Computed values

At the r2SCAN+rVV10 level, BeTeCl2 (space group #119) (wavelength: 2480, thickness: 10) shows a b* of -2, a metric chroma (C*) of 2, a total solar absorptance of a smooth, flat surface of 27 %, a T_vis (daylight, 10 nm thick film) of 95 %, a spectral width of the hyperbolic region of 1.95 eV and a difference in reflectivity between polarization directions at a wavelength of 2480 nm of 60 points. At the DFT (PBEsol) level, Ta3N4 (tantalum nitride) (space group #221) (wavelength: 633, thickness: 10) shows a b* of -15, a metric chroma (C*) of 20, a total solar absorptance of a smooth, flat surface of 33 %, a VLT of a 10 nm film of 43 % and a spectral width of the hyperbolic region of 0.00 eV. According to DFT (PBEsol), intermetallic Li2Ga3 (space group #127) (wavelength: 300, thickness: 10) has a b* of -1, a metric chroma (C*) of 1, a total solar absorptance of a smooth, flat surface of 17 %, a T_vis (daylight, 10 nm thick film) of 18 %, a spectral width of the hyperbolic region of 0.00 eV and a difference in reflectivity between polarization directions at a wavelength of 300 nm of 56 points. At the DFT (PBEsol) level, intermetallic LiMgHg5 (space group #123) (wavelength: 250, thickness: 10) shows a b* of 1, a metric chroma (C*) of 1, a total solar absorptance of a smooth, flat surface of 20 %, a T_vis (daylight, 10 nm thick film) of 22 %, a spectral width of the hyperbolic region of 0.00 eV and a difference in reflectivity between polarization directions at a wavelength of 250 nm of 4 points.